Within DFT-PBEsol, ZrVNi4 (C2/m, no. 12) is found to have a cell volume per atom of 12.6 Å³/atom.